Fe5S4 (space group I4/m)
functional: DFT-r2SCAN
lowest optical phonon at the zone centre (negative if imaginary): 107.3 cm⁻¹

Pb2SnCGe2 (space group I-4m2)
functional: SevenNet-0 (machine-learned potential)
remark: doubtful: it relaxed to a cell whose proportions differ from the given one's by over 8%
lowest optical phonon at the zone centre (negative if imaginary): 38.53 cm⁻¹

ordered Sr0.5Ca0.5HfN2 (space group P4mm)
functional: r2SCAN+D3(BJ)
lowest optical phonon at the zone centre (negative if imaginary): -53.71 cm⁻¹
mean electronic relative permittivity: 6.014
long-wavelength refractive index (mean over directions): 2.452
birefringence (extraordinary less ordinary index): 0.038

NbTa2C2 (space group R-3m)
functional: DFT-r2SCAN
lowest optical phonon at the zone centre (negative if imaginary): 104.9 cm⁻¹

Ca5NbO6 (space group C2/m), +2.4% uniaxial strain along [100], other dimensions held
functional: DFT-PBEsol
lowest optical phonon at the zone centre (negative if imaginary): 164.7 cm⁻¹

CdAlSbSe (space group R3m)
functional: PET-OMat-S (machine-learned potential)
lowest optical phonon at the zone centre (negative if imaginary): 40.79 cm⁻¹

PtFe5 (space group Cmmm)
functional: DFT-HSE06
remark: doubtful: the run may have ended in a false, metastable or unconverged electronic or spin state
lowest optical phonon at the zone centre (negative if imaginary): -228.7 cm⁻¹

LuO2 (space group P-1)
functional: PET-MAD-S 1.6 (machine-learned potential)
lowest optical phonon at the zone centre (negative if imaginary): -27.70 cm⁻¹